[r²SCAN, Reuss's bound at 300 K] hexagonal BaRh6B4 [No. 191]: bulk modulus (Reuss bound) at room temperature calculated with r²SCAN = 177.1 GPa
[r2SCAN meta-GGA] trigonal CaBe2P2 [No. 164]: formation energy from the elements = -0.9 eV per atom
[r²SCAN+U] monoclinic K2Cu9CdV6O26 [No. 6]: mean atomic volume = 12 Å^3/atom
[r2SCAN meta-GGA] orthorhombic Ca2NiAlO5 [No. 46]: formation energy from the elements = -2.7 eV per atom
[QSGW with the vertex] chalcopyrite GaAlAs2 [No. 122]: quasiparticle band gap from QSGW including vertex corrections = 2.40 eV, minimum direct band gap from QSGW with vertex corrections = 2.40 eV
[r2SCAN meta-GGA] rhombohedral Gd6WO12 [No. 148]: formation energy from the elements = -3.5 eV per atom; vs measured: Gd6WO12 (phase not stated): formation enthalpy = -6410.3 kJ/mol (298 K)
[a search for surface states (r²SCAN+U)] monoclinic sodium cuprate(III) [No. 12]: theoretical energy range of the band gap covered by surface states = 0.00 eV, theoretical intrusion of filled surface bands into the bulk gap = 0.00 eV, theoretical extent of unoccupied surface states into the band gap = 0.00 eV
[r2SCAN meta-GGA] anti-bixbyite trimagnesium dinitride: lattice thermal conductivity κ_a at room temperature from r2SCAN BTE calculations = 14.47 W/mK, b-axis lattice thermal conductivity at room temperature from the Boltzmann transport equation with r2SCAN = 14.47 W/mK, lattice thermal conductivity κ_L in the c direction at room temperature from the phonon BTE with the r2SCAN functional = 14.47 W/mK, Λ_50 at room temperature (phonon BTE, r2SCAN) = 68.5 nm, average lattice thermal conductivity κ_L at room temperature without isotope scattering (Boltzmann transport equation, r2SCAN) = 14.93 W/mK, r2SCAN BTE 4ph share of heat-carrying phonon scattering at room temperature = 1.7 %
[HSE06 hybrid DFT] monoclinic Cs2Hg3I8 [No. 8]: theoretical minimum direct band gap = 2.61 eV, bandgap calculated with spin–orbit coupling (SOC) = 2.31 eV
[Boltzmann equation in the hybrid HSE06, with Be's mass set to 112.4] tetragonal BeCdGe2P4 [No. 82], temperature: 300, mass of: Be, mass: 112.4: HSE06 Boltzmann-transport mean phonon thermal conductivity at room temperature with mass substitution on one element = 20.88 W/mK, largest principal value of the HSE06 BTE lattice thermal conductivity tensor at room temperature after mass substitution on one element = 21.37 W/mK, lowest directional κ_L at room temperature from the HSE06 phonon Boltzmann transport equation with one element's mass modified = 19.90 W/mK, κ_L,max/κ_L,min at room temperature (HSE06 phonon BTE, mass of one element altered) = 1.07, directionally averaged lattice thermal conductivity of the isotopically pure crystal at room temperature from the Boltzmann transport equation using HSE06, with an altered atomic mass for one element = 21.87 W/mK, average phonon linewidth-to-frequency ratio at room temperature from the HSE06 Boltzmann transport equation with the mass of one element altered = 0.46 %
[r²SCANh] beta-Al2TiO5 [Cmcm] (remark: without LO-TO splitting): maximum zone-center phonon frequency (no LO-TO splitting) = 911 cm-1
[r²SCANh] monoclinic double perovskite Sr2DyTaO6 (remark: 4f levels left out): theoretical minimum direct band gap = 5.35 eV
[r2SCAN meta-GGA] orthorhombic In5As3S3 [No. 25]: density = 4.72 g/cm³, energy relative to competing phases = 43 meV/atom, cohesive energy = 3.19 eV per atom
[HSE06 hybrid DFT] CaCdSi2P4 [I-4]: theoretical VBM–CBM gap = 1.6 eV
[r²SCAN+DMFT at 600 K with a U on the anions, paramagnetic, from the conductivity under 0.5 eV] tetragonal Bi2NiO6 [No. 136], double counting: following, bands: r2scan, kelvin: 600, wavelength: 633 (remark: as a metal, which may be false): DMFT plasma energy from the partial conductivity sum rule with a cutoff of 0.5 eV = 0.64 eV
[HSE06 hybrid DFT] hexagonal In2Se2S [No. 169]: theoretical minimum direct band gap = 2.20 eV
[r²SCAN+U] monoclinic Ca2CrNbO6 (11-1) [No. 14]: surface energy σ = 1.4 J/m2
[HSE06 hybrid DFT] Cu2B2Se3S [C2]: theoretical minimum direct band gap = 2.36 eV, bandgap calculated with spin–orbit coupling (SOC) = 2.34 eV
[DD-r²SCANH with spin-orbit coupling] half-Heusler ZrPtSn: bandgap difference (lowest direct − fundamental, DD-r2SCANH) = 0.96 eV
[phonons at Γ and the response to a field (r²SCAN+rVV10)] tetragonal Ga4SnSb2Te [No. 82], temperature: 900, bands: hse06, carriers: electrons, doping: 19: AMSET input static dielectric constant ε_0 = 17.6, effective energy of the polar optical phonons = 21 meV
[r2SCAN meta-GGA] tetragonal BaLa2PtO5 [No. 127]: density = 8.08 g/cm³, energy relative to competing phases = -41 meV/atom, cohesive energy = 6.21 eV per atom
[HSE06, on the structure from r²SCAN+U] Mn2SiO4 [Pnma]: electronic dielectric constant = 3.25
[linear response in r²SCAN] hexagonal SrLa2Ga6 [No. 191], spin-orbit: if heavy: electron-phonon mass enhancement parameter λ = 0.41
[Boltzmann equation in PET-OMat, on a structure that the potential relaxed and DFT didn't] triclinic cupric chromate [No. 2], temperature: 300 (remark: without scattering by spins): κ_lat along the b axis at room temperature from the phonon Boltzmann equation with a machine-learned potential = 1.93 W/mK, κ_L,c(300 K) from MLIP + phonon BTE = 2.46 W/mK